First-principles data

* C14H13BN6ORuS (P-1, #2): r2SCAN+rVV10 mean electron effective mass 22.00 electron masses
* CuSbS2 (copper antimony disulfide) (Cc, #9): r2SCAN mean electron effective mass 0.83 electron masses
* Cs2BaUSe4 (P2/m): r2SCAN+rVV10 mean electron effective mass 2.80 electron masses
* GaNiNa2F7 (Imma, #74): r2SCAN+U mean electron effective mass 0.58 electron masses